| Compound | Symmetry | Case | Method | Mean outward relaxation of the nearest neighbours around the defect [Å] | Maximum atomic displacement in the host lattice [Å] |
|---|---|---|---|---|---|
| SnGeSSe | Pm, #6 | neutral antisite selenium on the sulfur sublattice (SeS) (next to 3 Sn), 32-atom supercell | rev-vdW-DF2 | 0.084 | 0.090 |